Computed values

SiSe (Cmc2<sub>1</sub>, no. 36) was studied in evGW0, where its computed E<sub>gap</sub> equals 1.45 eV.

A fluorine interstitial defect (F<sub>i</sub>) in niobium iridium germanide NbIrGe (Pnma, no. 62) was studied in DFT (LDA), where its binding energy of a single interstitial F atom equals 0.28 eV, its relaxation volume of one F interstitial equals 9.2 Å3 and its net spin moment change of the simulation cell after inserting one fluorine atom equals 0.00 μ_B.

The (001) surface of Ti3InO (Cmcm) was studied in DFT-r2SCAN, where its γ<sub>surf</sub> equals 1.68 J/m².

Cs24Cr7WO28 (P1) was studied in DFT-HSE06 (remark: the magnetic order is undecided), where its magnetic moment equals 0.03 μ_B/atom.

Within DFT-r2SCAN, MnNi2 (I41/amd) is found to have a modulus of rigidity (G) of 85 GPa and a Young's modulus E of 220 GPa.

Within r2SCAN+U+rVV10, CaMn5I12 (C2/m) is found to have an incompressibility of 18 GPa.

Within r2SCAN+U+rVV10, the (11-20) surface of chromium vanadium oxide CrVO<sub>3</sub> (R3c, no. 161) is found to have a γ<sub>surf</sub> of 2.07 J/m².

Within DFT-r2SCAN, the barium niobium oxide Ba<sub>3</sub>Nb<sub>4</sub>O<sub>12</sub> (Im-3m, no. 229) is found to have an atomic volume of 14.0 A^3/atom.

The (11-20) surface of Ta<sub>2</sub>Fe<sub>3</sub>Ga intermetallic (P6<sub>3</sub>/mmc, no. 194) was studied in RPBE, where its RPBE-calculated hydrogen adsorption energy ΔE_H* equals -0.64 eV, its RPBE-calculated adsorption energy E<sub>ads</sub> for CH<sub>3</sub> equals 0.23 eV and its ΔE(*H) − ΔE(*CH<sub>3</sub>) (GGA-RPBE) equals -0.87 eV.

Within DFT-r2SCAN, a (010)-oriented LiSi<sub>2</sub>N<sub>3</sub> surface (Cmc2<sub>1</sub>, no. 36) is found to have a γ<sub>surf</sub> of 2.12 J/m².

BeAlSiO4(OH) (P21/c) was studied in a search for hops corrected in HSE06 (with a learned potential, which alone relaxed some or all structures), where its E<sub>m</sub> (Cu_i, lowest-barrier path, HSE06) equals 0.483 eV.

Y<sub>2</sub>Bi intermetallic (I4/mmm, no. 139) was studied in DFT-r2SCAN, where its magnetic moment equals 0.42 μ_B/atom.

Within the study of a defect in HSE06 (with r2SCAN's lattice and size correction), interstitial F in Si2ON2 (Cmc21) is found to have a donor level below the CBM (HSE06) of 5.57 eV, an E<sub>A</sub> − E<sub>VBM</sub> of the defect (HSE06) of 1.08 eV and a HSE06 energy separation between the deepest defect level and the nearest band edge of 1.08 eV.

Within DFT-r2SCAN, the cesium titanium oxide Cs<sub>2</sub>Ti<sub>5</sub>O<sub>11</sub> (C2/m, no. 12) is found to have a calculated density of 4.00 g/cm3, a decomposition energy (negative if stable) of 0 meV per atom and a cohesive energy of 6.25 eV per atom.

Within DFT-r2SCAN, the (115) surface of NbWMo intermetallic (Fmm2, no. 42) is found to have a γ<sub>surf</sub> of 3.17 J/m².

Within DFT-r2SCAN, theta-TaN (P-6m2) is found to have an elongation of the Wulff shape of 1.07, a flatness of the Wulff construction of 1, a Wulff area ratio A<sub>hkl</sub>/A<sub>total</sub> for the dominant form of 20 %, a Wulff-averaged surface energy of 3.28 J/m², a 5 nm particle formation energy of -1.065 eV per atom and an equilibrium crystal shape (ECS) sphericity Ψ of 0.98.

Within r2SCAN+U, Lu24Cu7FeO48 (P-1) is found to have an atomic volume of 12.2 A^3/atom.

Within DFT-r2SCAN, ZrIrZn (Pnma) is found to have a magnetic moment of 0.00 μ_B/atom.

the samarium vanadium oxide SmVO<sub>4</sub> (I4<sub>1</sub>/a, no. 88) was studied in DFT-HSE06 (remark: 4f levels left out), where its computed minimum direct energy gap equals 4.68 eV.

Gold at the iron position (Au<sub>Fe</sub>) in orthorhombic FeTe<sub>2</sub> was studied in the study of a defect (r2SCAN, against HSE06's band edges), where its defect formation energy (DFE) with E<sub>F</sub> at the center of the band gap, under defect-favoring growth conditions equals 1.46 eV.

Within r2SCAN+rVV10, Mo8Cr (I4/mmm) is found to have a magnetic moment of 0.00 μ_B/atom.

Within r2SCAN, Reuss's bound at 300 K, corundum-type Mg<sub>4</sub>Nb<sub>2</sub>O<sub>9</sub> is found to have a r2SCAN-calculated K<sub>Reuss</sub> at 300 K of 152.4 GPa.

Within G0W0@HSE06 (with r2SCAN's spin-orbit coupling added), orthorhombic LaScO3 (Pnma) (start: HSE06) is found to have a smallest vertical gap relative to the band gap E<sub>g</sub>, both from HSE06-based G₀W₀ with spin-orbit effects included of 0.00 eV.

Within r2SCAN+U+rVV10, the (10-10) surface of cesium molybdenum chloride Cs<sub>3</sub>Mo<sub>2</sub>Cl<sub>9</sub> (P6<sub>3</sub>/mmc, no. 194) (remark: may be polar) is found to have a γ<sub>surf</sub> of 0.35 J/m².

Within DFT-r2SCAN, SrRh2Zn9 (I41/amd) is found to have an incompressibility of 94 GPa.

Within DFT-r2SCAN, the thorium nickel silicide ThNi<sub>2</sub>Si<sub>2</sub> (I4/mmm, no. 139) is found to have an incompressibility of 160 GPa.

Within r2SCAN+rVV10, the protactinium carbide PaC<sub>2</sub> (I4/mmm, no. 139) is found to have a magnetic moment of 0.00 μ_B/atom.

Within DFT-r2SCAN, Fe5B6 (Cmmm) is found to have a modulus of rigidity (G) of 163 GPa and a Young's modulus E of 399 GPa.

The (210) surface of Co<sub>2</sub>TiSn intermetallic (P4/mmm, no. 123) was studied in DFT-r2SCAN, where its electron work function equals 4.06 eV.

BeGeSb2 (I-42d) was studied in r2SCAN+rVV10, where its incompressibility equals 60 GPa.

Within DFT-HSE06, the calcium aluminum oxide Ca<sub>3</sub>Al<sub>2</sub>O<sub>6</sub> (R-3m, no. 166) is found to have a computed E<sub>gap</sub> of 4.69 eV.

LiDy<sub>2</sub>Pd<sub>5</sub> intermetallic (I4/mmm, no. 139) was studied in DFT-r2SCAN, where its formation energy from the elements equals -0.87 eV per atom.